Calculated properties

Compound & Case & Theory & WBO(Ge–Cl) & Bond order between germanium and coordinated OH⁻ from Wiberg analysis \\
\hline
[GeCl$_3$(OH)$_3$]²⁻ dianion in the aqueous phase & S = 0 state in an octahedral environment & ωB97M-V/SMD//B3LYP-D4 with no outer waters & 0.52 & 0.62 \\